DFT results

Within r2SCAN+rVV10, benzene adsorbed on bare Si(100), with buckled dimers (p(2×2)) (coverage 0.85 per nm², intact) is found to have an adsorption-induced vacuum level shift of -0.72 eV.
Within r2SCAN+rVV10, Si$_2$H$_6$(ads) on surface-fluorinated monoclinic-phase HfO$_2$(-111) with 18.3 F per 100 Å² (coverage 0.76 per nm², intact) (remark: the surface is metastable, as it has a lower form) is found to have an adsorption-induced vacuum level shift of -0.45 eV.
adsorbed Si$_2$H$_6$ on alpha-cristobalite SiO$_2$(101), 4.9 single SiOH/nm² (coverage 0.61 per nm², intact) was studied in r2SCAN+rVV10, where its adsorption-induced vacuum level shift equals 0.00 eV.